Relaxed structures from a DFT study of Al(EtCp)Cl2 adsorbed on Al/Ru-terminated RuAl(110)

They can include metastable forms and reference structures, such as a clean host or a free molecule. Learned potentials proposed many of the starting structures, and made any amorphous part.

A slab (Al57C7Cl2H9Ru56), relaxed in rev-vdW-DF2 with the first 56 atoms held:
131
Lattice="14.6617 0 0 -4.8872 12.0953 0 0 0 25" pbc="T T F"
Al 3.665 0 6
Al 10.996 0 6
Ru 1.222 0.864 6
Ru 8.553 0.864 6
Al 6.109 1.728 6
Al 13.44 1.728 6
Ru 3.665 2.592 6
Ru 10.996 2.592 6
Al 1.222 3.456 6
Al 8.553 3.456 6
Ru -1.222 4.32 6
Ru 6.109 4.32 6
Al 3.665 5.184 6
Al 10.996 5.184 6
Ru 1.222 6.048 6
Ru 8.553 6.048 6
Al -1.222 6.912 6
Al 6.109 6.912 6
Ru 3.665 7.776 6
Ru 10.996 7.776 6
Al 1.222 8.639 6
Al 8.553 8.639 6
Ru -1.222 9.503 6
Ru 6.109 9.503 6
Al -3.665 10.367 6
Al 3.665 10.367 6
Ru 1.222 11.231 6
Ru 8.553 11.231 6
Al 0 0 8.116
Al 7.331 0 8.116
Ru 4.887 0.864 8.116
Ru 12.218 0.864 8.116
Al 2.444 1.728 8.116
Al 9.774 1.728 8.116
Ru 0 2.592 8.116
Ru 7.331 2.592 8.116
Al 4.887 3.456 8.116
Al 12.218 3.456 8.116
Ru 2.444 4.32 8.116
Ru 9.774 4.32 8.116
Al 0 5.184 8.116
Al 7.331 5.184 8.116
Ru -2.444 6.048 8.116
Ru 4.887 6.048 8.116
Al 2.444 6.912 8.116
Al 9.774 6.912 8.116
Ru 0 7.776 8.116
Ru 7.331 7.776 8.116
Al -2.444 8.639 8.116
Al 4.887 8.639 8.116
Ru 2.444 9.503 8.116
Ru 9.774 9.503 8.116
Al 0 10.367 8.116
Al 7.331 10.367 8.116
Ru -2.444 11.231 8.116
Ru 4.887 11.231 8.116
Al 3.66 0 10.209
Ru 1.223 0.87 10.204
Ru 8.556 0.857 10.206
Al 6.12 1.74 10.227
Al 13.435 1.731 10.224
Ru 3.669 2.585 10.211
Ru 11.007 2.584 10.21
Al 1.226 3.459 10.213
Ru -1.22 4.328 10.215
Ru 6.11 4.325 10.211
Al 3.663 5.183 10.195
Al 10.978 5.173 10.212
Ru 1.222 6.05 10.212
Ru 8.548 6.06 10.218
Al -1.215 6.919 10.194
Al 6.098 6.917 10.196
Ru 3.651 7.777 10.201
Ru 11.001 7.77 10.212
Al 1.211 8.642 10.213
Al 8.556 8.652 10.191
Ru -1.229 9.506 10.213
Ru 6.103 9.509 10.207
Al -3.673 10.368 10.212
Al 3.667 10.376 10.216
Ru 1.214 11.235 10.213
Ru 8.544 11.244 10.208
Al 8.553 3.464 10.281
Al 6.108 12.091 10.288
Al 9.755 1.748 12.215
Al 7.334 0.038 12.312
Ru 4.875 0.851 12.315
Al 2.446 1.732 12.342
Ru 0.011 2.596 12.291
Al 4.898 3.443 12.309
Al 12.195 3.471 12.325
Ru 2.472 4.338 12.298
Al 7.33 5.188 12.295
Ru 4.875 6.041 12.288
Ru -2.416 6.054 12.276
Al 2.428 6.928 12.347
Al 9.796 6.887 12.333
Ru -0.024 7.767 12.308
Ru 7.344 7.786 12.275
Al -2.462 8.644 12.348
Al 4.889 8.59 12.302
Ru 2.438 9.51 12.282
Ru 9.748 9.474 12.297
Al 0.005 10.357 12.345
Al 7.32 10.39 12.3
Ru -2.44 11.221 12.303
Al -4.847 12.067 12.309
Ru 12.293 0.893 12.444
Al 0.022 5.175 12.351
Ru 4.835 11.167 12.434
Ru 7.33 2.592 12.462
Ru 9.778 4.307 12.47
Al 10.557 0.561 14.387
H 5.163 0.886 14.384
C 7.534 3.548 14.484
C 8.759 4.391 14.475
C 7.898 2.167 14.65
C 9.897 3.529 14.591
C 9.409 2.127 14.943
H 6.596 3.958 14.866
H 8.735 5.407 14.876
Cl 12.64 0.947 15.014
H 10.825 3.882 15.045
Cl 4.85 10.71 15.025
H 7.381 0.156 15.243
C 5.544 1.275 15.37
C 7.06 1.19 15.459
H 5.157 2.297 15.489
H 5.072 0.634 16.129
H 9.498 2.051 16.055
H 7.338 1.357 16.521

A slab (Al57C7Cl2H9Ru56), relaxed in rev-vdW-DF2 with the first 56 atoms held:
131
Lattice="14.6617 0 0 -4.8872 12.0953 0 0 0 25" pbc="T T F"
Al 3.665 0 6
Al 10.996 0 6
Ru 1.222 0.864 6
Ru 8.553 0.864 6
Al 6.109 1.728 6
Al 13.44 1.728 6
Ru 3.665 2.592 6
Ru 10.996 2.592 6
Al 1.222 3.456 6
Al 8.553 3.456 6
Ru -1.222 4.32 6
Ru 6.109 4.32 6
Al 3.665 5.184 6
Al 10.996 5.184 6
Ru 1.222 6.048 6
Ru 8.553 6.048 6
Al -1.222 6.912 6
Al 6.109 6.912 6
Ru 3.665 7.776 6
Ru 10.996 7.776 6
Al 1.222 8.639 6
Al 8.553 8.639 6
Ru -1.222 9.503 6
Ru 6.109 9.503 6
Al -3.665 10.367 6
Al 3.665 10.367 6
Ru 1.222 11.231 6
Ru 8.553 11.231 6
Al 0 0 8.116
Al 7.331 0 8.116
Ru 4.887 0.864 8.116
Ru 12.218 0.864 8.116
Al 2.444 1.728 8.116
Al 9.774 1.728 8.116
Ru 0 2.592 8.116
Ru 7.331 2.592 8.116
Al 4.887 3.456 8.116
Al 12.218 3.456 8.116
Ru 2.444 4.32 8.116
Ru 9.774 4.32 8.116
Al 0 5.184 8.116
Al 7.331 5.184 8.116
Ru -2.444 6.048 8.116
Ru 4.887 6.048 8.116
Al 2.444 6.912 8.116
Al 9.774 6.912 8.116
Ru 0 7.776 8.116
Ru 7.331 7.776 8.116
Al -2.444 8.639 8.116
Al 4.887 8.639 8.116
Ru 2.444 9.503 8.116
Ru 9.774 9.503 8.116
Al 0 10.367 8.116
Al 7.331 10.367 8.116
Ru -2.444 11.231 8.116
Ru 4.887 11.231 8.116
Ru 1.219 0.876 10.213
Ru 8.553 0.867 10.213
Al 6.115 1.734 10.193
Al 13.432 1.734 10.198
Ru 3.671 2.588 10.211
Ru 10.986 2.589 10.203
Al 1.225 3.468 10.193
Al 8.547 3.459 10.213
Ru -1.229 4.328 10.208
Ru 6.106 4.319 10.213
Al 3.663 5.187 10.213
Al 10.996 5.188 10.219
Ru 1.215 6.059 10.208
Ru 8.546 6.052 10.215
Al 6.098 6.905 10.195
Ru 3.665 7.785 10.203
Ru 11 7.762 10.21
Al 1.216 8.642 10.22
Al 8.569 8.654 10.216
Ru -1.214 9.498 10.213
Ru 6.11 9.494 10.207
Al 3.669 10.373 10.214
Ru 1.223 11.239 10.216
Ru 8.548 11.237 10.214
Al -1.24 12.086 10.213
Al 6.105 12.092 10.199
Al -1.22 6.909 10.289
Al -3.671 10.373 10.285
Al -2.468 8.664 12.22
Al 0.008 0.004 12.283
Ru 4.916 0.874 12.276
Ru 12.209 0.858 12.293
Al 2.465 1.71 12.328
Al 9.762 1.744 12.348
Ru 0.012 2.602 12.278
Ru 7.308 2.581 12.305
Al 12.22 3.409 12.306
Al 4.872 3.467 12.347
Ru 2.423 4.295 12.297
Ru 9.769 4.329 12.288
Al -0.011 5.203 12.302
Al 7.34 5.168 12.35
Ru 4.908 6.049 12.308
Al 2.494 6.88 12.308
Al 9.767 6.957 12.333
Ru 7.306 7.754 12.276
Al 4.882 8.649 12.345
Ru 2.446 9.508 12.289
Al 7.329 10.338 12.312
Al -0.03 10.385 12.328
Ru 4.913 11.248 12.301
Ru 12.166 5.984 12.436
Ru 0.084 7.804 12.436
Al 2.463 12.085 12.352
Ru 9.76 9.514 12.48
Ru -2.442 11.23 12.467
Al -1.621 7.479 14.38
C 9.985 10.454 14.515
C -3.448 11.307 14.478
C 10.43 9.087 14.601
C -2.289 10.472 14.595
H 8.392 11.903 14.813
H 1.406 0.232 14.868
C -2.745 9.056 14.931
Cl 12.071 5.604 15.021
Cl 0.466 7.799 15.016
H -1.368 10.846 15.046
H 9.784 8.333 15.058
H 7.939 10.225 15.137
C 8.759 10.954 15.258
H -2.675 8.963 16.043
C 9.051 11.168 16.749
H 9.832 11.927 16.901
H 9.392 10.233 17.219
H 8.145 11.504 17.274

A slab (Al57C7Cl2H9Ru56), relaxed in rev-vdW-DF2 with the first 56 atoms held:
131
Lattice="14.6617 0 0 -4.8872 12.0953 0 0 0 25" pbc="T T F"
Al 3.665 0 6
Al 10.996 0 6
Ru 1.222 0.864 6
Ru 8.553 0.864 6
Al 6.109 1.728 6
Al 13.44 1.728 6
Ru 3.665 2.592 6
Ru 10.996 2.592 6
Al 1.222 3.456 6
Al 8.553 3.456 6
Ru -1.222 4.32 6
Ru 6.109 4.32 6
Al 3.665 5.184 6
Al 10.996 5.184 6
Ru 1.222 6.048 6
Ru 8.553 6.048 6
Al -1.222 6.912 6
Al 6.109 6.912 6
Ru 3.665 7.776 6
Ru 10.996 7.776 6
Al 1.222 8.639 6
Al 8.553 8.639 6
Ru -1.222 9.503 6
Ru 6.109 9.503 6
Al -3.665 10.367 6
Al 3.665 10.367 6
Ru 1.222 11.231 6
Ru 8.553 11.231 6
Al 0 0 8.116
Al 7.331 0 8.116
Ru 4.887 0.864 8.116
Ru 12.218 0.864 8.116
Al 2.444 1.728 8.116
Al 9.774 1.728 8.116
Ru 0 2.592 8.116
Ru 7.331 2.592 8.116
Al 4.887 3.456 8.116
Al 12.218 3.456 8.116
Ru 2.444 4.32 8.116
Ru 9.774 4.32 8.116
Al 0 5.184 8.116
Al 7.331 5.184 8.116
Ru -2.444 6.048 8.116
Ru 4.887 6.048 8.116
Al 2.444 6.912 8.116
Al 9.774 6.912 8.116
Ru 0 7.776 8.116
Ru 7.331 7.776 8.116
Al -2.444 8.639 8.116
Al 4.887 8.639 8.116
Ru 2.444 9.503 8.116
Ru 9.774 9.503 8.116
Al 0 10.367 8.116
Al 7.331 10.367 8.116
Ru -2.444 11.231 8.116
Ru 4.887 11.231 8.116
Al 3.659 -0.001 10.198
Ru 1.222 0.868 10.213
Ru 8.549 0.872 10.221
Al 6.1 1.735 10.193
Al 13.447 1.734 10.193
Ru 3.652 2.594 10.2
Ru 11.002 2.586 10.213
Al 1.212 3.46 10.21
Al 8.558 3.467 10.193
Ru -1.228 4.32 10.212
Ru 6.105 4.324 10.206
Al 3.668 5.194 10.219
Al 10.989 5.186 10.214
Ru 1.215 6.053 10.217
Ru 8.543 6.062 10.209
Al -1.233 6.907 10.199
Ru 3.659 7.768 10.21
Ru 10.995 7.784 10.205
Al 8.547 8.639 10.229
Al 1.236 8.658 10.216
Ru -1.218 9.498 10.21
Ru 6.123 9.494 10.202
Al -3.659 10.373 10.213
Ru 1.218 11.241 10.219
Ru 8.557 11.239 10.213
Al 6.095 12.083 10.21
Al 6.106 6.907 10.286
Al 3.663 10.374 10.283
Al 4.867 8.664 12.198
Ru 4.88 0.867 12.282
Ru 12.248 0.875 12.275
Al 2.432 1.74 12.35
Al 9.793 1.702 12.331
Ru -0.021 2.584 12.305
Ru 7.339 2.595 12.274
Al 4.885 3.422 12.3
Al 12.2 3.466 12.349
Ru 2.435 4.321 12.284
Ru 9.751 4.293 12.298
Al 0 5.173 12.343
Al 7.325 5.206 12.298
Ru -2.433 6.048 12.309
Al 2.446 6.944 12.338
Al 9.807 6.885 12.314
Ru -0.018 7.764 12.275
Al -2.442 8.646 12.344
Ru 9.789 9.509 12.291
Al 0.003 10.353 12.325
Al 7.319 10.382 12.318
Ru -2.418 11.248 12.304
Al -4.866 12.087 12.35
Al 2.447 12.085 12.297
Ru 4.841 6.005 12.432
Ru 7.393 7.808 12.452
Ru 2.437 9.5 12.496
Ru 4.92 11.212 12.456
Al 5.595 7.511 14.417
C 2.717 10.646 14.431
C 3.997 11.398 14.461
C 5.055 10.447 14.61
C 2.963 9.243 14.681
H 1.806 11.119 14.812
H 8.926 0.317 14.864
H 2.085 6.464 14.906
Cl 5.029 5.456 14.992
Cl 7.694 7.926 14.999
C 4.462 9.091 15.002
H 6.015 10.738 15.041
H 0.933 8.75 15.162
C 1.937 8.548 15.57
C 2.095 7.059 15.836
H 4.541 9.038 16.115
H 3.032 6.831 16.363
H 1.264 6.695 16.459
H 1.978 9.068 16.55

A slab (Al57C7Cl2H9Ru56), relaxed in rev-vdW-DF2 with the first 56 atoms held:
131
Lattice="14.6617 0 0 -4.8872 12.0953 0 0 0 25" pbc="T T F"
Al 3.665 0 6
Al 10.996 0 6
Ru 1.222 0.864 6
Ru 8.553 0.864 6
Al 6.109 1.728 6
Al 13.44 1.728 6
Ru 3.665 2.592 6
Ru 10.996 2.592 6
Al 1.222 3.456 6
Al 8.553 3.456 6
Ru -1.222 4.32 6
Ru 6.109 4.32 6
Al 3.665 5.184 6
Al 10.996 5.184 6
Ru 1.222 6.048 6
Ru 8.553 6.048 6
Al -1.222 6.912 6
Al 6.109 6.912 6
Ru 3.665 7.776 6
Ru 10.996 7.776 6
Al 1.222 8.639 6
Al 8.553 8.639 6
Ru -1.222 9.503 6
Ru 6.109 9.503 6
Al -3.665 10.367 6
Al 3.665 10.367 6
Ru 1.222 11.231 6
Ru 8.553 11.231 6
Al 0 0 8.116
Al 7.331 0 8.116
Ru 4.887 0.864 8.116
Ru 12.218 0.864 8.116
Al 2.444 1.728 8.116
Al 9.774 1.728 8.116
Ru 0 2.592 8.116
Ru 7.331 2.592 8.116
Al 4.887 3.456 8.116
Al 12.218 3.456 8.116
Ru 2.444 4.32 8.116
Ru 9.774 4.32 8.116
Al 0 5.184 8.116
Al 7.331 5.184 8.116
Ru -2.444 6.048 8.116
Ru 4.887 6.048 8.116
Al 2.444 6.912 8.116
Al 9.774 6.912 8.116
Ru 0 7.776 8.116
Ru 7.331 7.776 8.116
Al -2.444 8.639 8.116
Al 4.887 8.639 8.116
Ru 2.444 9.503 8.116
Ru 9.774 9.503 8.116
Al 0 10.367 8.116
Al 7.331 10.367 8.116
Ru -2.444 11.231 8.116
Ru 4.887 11.231 8.116
Al 3.654 0.005 10.196
Al 11.003 0.007 10.194
Ru 1.208 0.866 10.201
Ru 8.557 0.858 10.212
Al 6.112 1.741 10.191
Al 13.429 1.731 10.213
Ru 3.659 2.598 10.207
Ru 10.989 2.594 10.213
Al 1.223 3.465 10.216
Al 8.544 3.457 10.211
Ru -1.23 4.323 10.213
Ru 6.1 4.333 10.208
Al 10.991 5.183 10.209
Ru 1.224 6.04 10.206
Ru 8.553 6.054 10.204
Al -1.212 6.924 10.226
Al 6.104 6.914 10.224
Ru 3.676 7.768 10.21
Ru 11 7.769 10.211
Al 8.556 8.643 10.213
Ru -1.221 9.509 10.211
Ru 6.111 9.512 10.215
Al -3.668 10.367 10.195
Al 3.647 10.357 10.212
Ru 1.217 11.244 10.218
Ru 8.553 11.233 10.212
Al 3.665 5.18 10.288
Al 1.222 8.648 10.281
Al 2.424 6.932 12.215
Al 14.646 0.017 12.347
Ru 4.9 0.875 12.275
Ru 12.193 0.856 12.308
Al 2.445 1.678 12.302
Al 9.755 1.732 12.348
Ru -0.006 2.599 12.282
Ru 7.304 2.563 12.298
Al 12.223 3.446 12.345
Al 4.877 3.479 12.301
Ru 9.778 4.309 12.303
Al 0.004 5.222 12.313
Al 7.371 5.156 12.309
Ru 12.206 6.035 12.315
Al 9.776 6.916 12.342
Ru 7.341 7.78 12.291
Al -2.434 8.626 12.309
Al 4.864 8.655 12.325
Ru 9.802 9.522 12.298
Al -0.001 10.372 12.295
Ru -2.456 11.224 12.288
Ru 4.915 11.238 12.276
Al 2.464 12.071 12.333
Ru 2.391 4.255 12.434
Ru 4.962 6.077 12.445
Al 7.352 10.359 12.351
Ru -0.003 7.776 12.46
Ru 2.446 9.491 12.471
Al 3.224 5.745 14.387
H -2.172 6.066 14.382
C 0.198 8.73 14.482
C 1.422 9.573 14.474
C 0.563 7.349 14.647
C 2.561 8.712 14.591
C 2.074 7.31 14.942
H -0.741 9.138 14.865
H 1.397 10.589 14.875
Cl 2.407 3.798 15.026
Cl 5.306 6.137 15.013
H 3.488 9.067 15.044
H 0.045 5.338 15.245
C -1.792 6.459 15.366
C -0.276 6.373 15.457
H -2.178 7.482 15.479
H -2.265 5.822 16.128
H 2.162 7.233 16.054
H 0.001 6.544 16.519
